First-principles data

Q: What does transition-state theory on ωB97M-V//r2SCAN+rVV10 give for tetrakis(dimethylamido)zirconium adsorbed on a full inhibitor layer of acetic acid (bound by AcOH + OH* → C2H3O2* + H2O; 4.5 per nm²), less one molecule per cell, on hydroxylated monoclinic ZrO2(-111), with 4.5 bridging OH per nm² (1.33 nm² cell) (remark: not checked against measurements; with estimated vibrations)?
A: The Arrhenius activation energy of molecular desorption (250 °C) is 1.18 eV, the log10 of the rate constant of molecular desorption in s⁻¹ (150 °C) is 8.3, the log10 of the rate constant of molecular desorption in s⁻¹ (250 °C) is 11.0 and the log10 of the rate constant of molecular desorption in s⁻¹ (350 °C) is 12.8.

Task: estimate the ωB97M-V//ωB97X-D3(BJ) result for I⁺ fragment ion production via e⁻ + CoOI → CoO + I⁺ + 2e⁻ in the gas phase (remark: not checked against measurements; includes a large, rough spin-orbit shift).
Answer: thermochemical threshold energy at 0 K 12.96 eV

Task: estimate the ωB97M-V/SMD//B3LYP-D4 with 12 explicit outer waters plus a DLPNO-CCSD(T) correction found without them result for the reaction [In(C2H7NO)(H2O)4]³⁺ ⇌ [In(C2H7NO)(OH)(H2O)3]²⁺ + H⁺ in aqueous solution (ligand, in any protonation state: ethanolamine) (remark: the same calculation in ωB97M-V/SMD missed its lab check; the method's mean absolute error on like measurements is 1.9 log units; a structure keeps a stray imaginary mode; a species may have a lower form).
Answer: pKa at 25 °C 2.4

Q: What does transition-state theory on r2SCAN+rVV10 give for the reaction O-H* + MoCl5 → O-MoCl4* + HCl at a full inhibitor layer of butanethiol (bound by BuSH + OH* → C4H9S* + H2O; 2.7 per nm²) on amorphous TiO2 surface with an OH density of 4.1 nm⁻² (1.46 nm² cell, gas at 10 Pa) (remark: not checked against measurements; a lower path may exist; an unconfirmed saddle; one patch of a glass that a learned potential made; other bonds change too; with estimated vibrations)?
A: The log10 of the net rate per site in s⁻¹, ignoring competing reactions (250 °C) is -2.8, the log10 of the net rate per site in s⁻¹, ignoring competing reactions (400 °C) is -2.2 and the log10 of the net rate per site in s⁻¹, ignoring competing reactions (550 °C) is -2.0.

Q: What does r2SCAN+rVV10 give for one Ne atom in a-SiO2 (1 OH per 6 Si, Si36O75H6 supercell) (at one cell's lowest site, centred 3.01 Å from the nearest atom of the undisturbed glass, closest contact Ne to H 3.01 Å, at rest) (remark: the glass is a bond-switching model)?
A: The harmonic wavenumber of the guest with the glass held still (highest mode) is 70 cm-1, the harmonic wavenumber of the guest with the glass held still (2nd highest mode) is 40 cm-1 and the harmonic wavenumber of the guest with the glass held still (3rd highest mode) is 30 cm-1.

Q: What does RPBE at r2SCAN's lattice give for magnesium substituting for hafnium in monoclinic hafnium oxide (charge 0, C1 symmetry)?
A: The mean distance from Mg to 4 O neighbours (for the defect's Mg) is 2.064 Å and the bond length O-O (at the defect) is 1.501 Å.

Q: What does r2SCAN give for a near-interface N dangling bond back-bonded to two Si for Si3N4 on polar GaN faces (2.4 Å into the amorphous Si3N4 from interface 2, the N face, (000-1), of GaN against Si3N4, total charge 0, reaction: N• + H2 → N-H + H) (remark: one path at one site in one model; the released atom ends up bonded, not free; not checked against measurements)?
A: The forward barrier is 0.91 eV.

Q: What does ωB97X-D3(BJ) give for the gas-phase ligand exchange WCl6 + Zn(C2H5)2 → W(C2H5)Cl5 + Zn(C2H5)Cl?
A: The W-C distance (new bond in the first product) is 2.13 Å, the W-C Mayer bond order (new bond in the first product) is 1.05, the Hirshfeld charge on the W in the first product is 0.56 e, the Zn-Cl distance (new bond in the second product) is 2.11 Å, the Zn-Cl Mayer bond order (new bond in the second product) is 1.02 and the Hirshfeld charge on the Zn in the second product is 0.50 e.

Task: estimate the HSE06 result for a water interstitial (H2O or 2 OH) in amorphous In-Ga-Zn oxide of atomic ratio In:Ga:Zn = 1:4:1 (at a site beside a void where it rests at charge 0 as two hydroxyls, with O bonded to Ga at 1.90 Å, Zn at 2.08 Å, In at 2.38 Å, and O bonded to Zn at 1.96 Å, Zn at 2.11 Å, In at 2.28 Å, Fermi level at the conduction band minimum, against water vapour) (remark: a learned potential made the glass; not checked against measurements, and a related check on crystals missed; without dispersion; one site in one model; includes a lasting rearrangement of the glass).
Answer: formation energy (charge 0) -0.53 eV

Q: What does HSE06 + one-dimensional multiphonon theory give for copper substituting for gallium in hexagonal gallium nitride (net spin 1 μB at charge -1 and 0 μB at charge -2) (remark: other routes probably dominate; such values missed their lab check badly, and real capture can be far faster)?
A: The direct multiphonon capture cross-section at 300 K (electron capture at charge -1) is 3.1e-19 cm², the direct multiphonon capture cross-section at 150 K (electron capture at charge -1) is 1.3e-19 cm², the direct multiphonon capture cross-section at 450 K (electron capture at charge -1) is 4.3e-19 cm², the direct multiphonon capture coefficient at 300 K (electron capture at charge -1) is 8.2e-12 cm³/s and the activation energy of the capture cross-section near 300 K (electron capture at charge -1) is 0.02 eV.

Task: estimate the r2SCAN result for zinc blende Al0.83Sc0.17N with Y on 12.5% of the cation sites (stress-free, one quasi-random Al34Sc8Y6N48 cell) (remark: not checked against measurements).
Answer: lattice constant a 4.563 Å

Q: What does PBE0-D3(BJ)//ωB97X-D3(BJ) give for the gas-phase dissociative electron attachment e⁻ + tBuCOOH → CH3C(CH2)(CH3)C(O)OH⁻ (rearranged) + H (parent molecule: pivalic acid) (remark: not checked against measurements)?
A: The thermochemical threshold energy at 0 K is 1.28 eV.

Task: estimate the RPBE//rev-vdW-DF2 result for the reaction Ir(EtCp)(chd)* → Ir(cyclo[C(CHCH3)CHCHCHCH])(chd)* + H* on Ir(111) precovered with 1.2 (EtCp) per nm² (1.61 nm² cell, chd: 1,3-cyclohexadiene) (remark: any barrier to entering the layer is left out).
Answer: energy of the transition state relative to the gas-phase reactant 1.86 eV

Q: What does scalar-relativistic CCSD(T) give for an isolated pair of neutral V and Xe atoms (lowest electronic state found, relative to the separate atoms) (remark: not checked against measurements)?
A: The interaction energy (2.6 Å apart) is 0.585 eV, the interaction energy (2.8 Å apart) is 0.393 eV and the interaction energy (3 Å apart) is 0.289 eV.

Q: What does RPBE//rev-vdW-DF2 give for CH3I on Co(0001) (remark: the same calculation in rev-vdW-DF2 missed its lab check on binding energies)?
A: The harmonic free energy of adsorption at 10 Pa (200 °C) is 0.94 eV, the harmonic free energy of adsorption at 10 Pa (300 °C) is 1.16 eV and the harmonic free energy of adsorption at 10 Pa (400 °C) is 1.37 eV.

Task: estimate the r2SCAN result for an In atom (bonded to 5 O; 3.57 Å from the defect) at an O vacancy holding one H (charge -1; as H on metal; the missing O was bonded to 1 In, 1 Ga and 1 Zn; nearest metals Zn at 1.6 Å, Ga at 2.1 Å, In at 2.7 Å, In at 3.6 Å and In at 3.7 Å) in amorphous InGaZnO4 of low density (5.24 g/cm³) (remark: not checked against measurements; a learned potential made the glass; metals trap two of the electrons, and in HSE06 such forms are almost never as stable as charge +1; includes a lasting rearrangement of the glass; without the cell's charged background, about 0.2 eV higher per unit of positive charge; with the core hole its sign may differ).
Answer: initial-state In 1s binding-energy shift (relative to its element's mean in the defect-free film) 0.06 eV and initial-state In 1s binding-energy shift (relative to the same atom without the defect) -0.14 eV

Q: What does r2SCAN-D4/SMD//B3LYP-D4 give for Ge–Ge bond cleavage in the SiGe cluster model Ge(GeH3)(SiH3)(OH)-GeH3 by OH⁻ in aqueous solution (3 further explicit waters, etchant at 1 mol/L, associative path) (remark: this method missed its lab check)?
A: The Gibbs energy of the product complex relative to the separated reactants (25 °C) is 16.3 kJ/mol.

Task: estimate the PBE0-D3(BJ)//ωB97X-D3(BJ) result for the gas-phase dissociative electron attachment e⁻ + AlH2(tBu) → AlH2 + tBu⁻ (remark: not checked against measurements).
Answer: thermochemical threshold energy at 0 K 2.92 eV

Q: What does PW6B95-D3(BJ)//ωB97X-D3(BJ) give for the gas-phase reaction MoH2Cp2 + Si(NH2)3 → MoHCp2 + SiH(NH2)3 (second reactant: a molecular model of a K centre, which is a threefold Si with an unpaired electron; surface modeled: silicon nitride) (remark: not checked against measurements)?
A: The reaction enthalpy at 298 K is -113.2 kJ/mol.

Task: estimate the HSE06 (relaxed in HSE06) result for substitutional F on the O site in amorphous Ga-Zn-O (Ga:Zn = 1:1) (at an O site originally bonded to Ga at 1.91 Å, Zn at 1.98 Å, Zn at 2.00 Å, Zn at 2.02 Å, Fermi level at the conduction band minimum, against ½F2 and ½O2) (remark: a learned potential made the glass; not checked against measurements; one site in one model).
Answer: formation energy (charge +1) -0.57 eV and formation energy (charge -1) 0.80 eV

Task: estimate the r2SCAN-D4//ωB97X-D3(BJ) result for the gas-phase dissociative electron attachment e⁻ + Se(SiMe3)Cl → SeCl⁻ + SiMe3 (remark: not checked against measurements).
Answer: thermochemical threshold energy at 0 K 0.89 eV

Q: What does PBE0-D3(BJ) give for gaseous RuCl4 (remark: a ground state's spin is unsure)?
A: The Ru-Cl distance (centre to ligand) is 2.170 Å, the intrinsic atomic orbital charge on the central Ru is 0.96 e and the Bader charge on the central Ru is 1.30 e.

Q: What does r2SCAN + Kubo-Greenwood on PBEsol geometries give for site-exchange disorder in LiAl3 (Pm-3m, cubic) (long-range order parameter 0.00, where 1 is ordered and 0 random, atoms at rest, averaged over directions) (remark: not checked against measurements)?
A: The residual resistivity is 28.1 μΩ cm.

Q: What does transition-state theory on ωB97M-V//r2SCAN+rVV10 give for the reaction N-H* + HfCpCl3 → N-Hf(C5H5)Cl2* + HCl (HfCpCl3 = trichloro(cyclopentadienyl)hafnium) at a full inhibitor layer of acetylacetone (enol) (bound by Hacac + NH2* → C5H7O2* + NH3; 3.4 per nm²) on amorphous Si3N4 with 4.3 NH2 and 4.3 NH per nm² (1.16 nm² cell, gas at 10 Pa) (remark: not checked against measurements; from a constrained structure, not a true saddle; its edge-sharing tetrahedra may be unusually reactive; one patch of a glass that a learned potential made; the final products' energy is unknown; the slab has a lower form; with estimated vibrations)?
A: The log10 of the net rate per site in s⁻¹, ignoring competing reactions (150 °C) is -61.9, the log10 of the net rate per site in s⁻¹, ignoring competing reactions (250 °C) is -50.8 and the log10 of the net rate per site in s⁻¹, ignoring competing reactions (350 °C) is -43.2.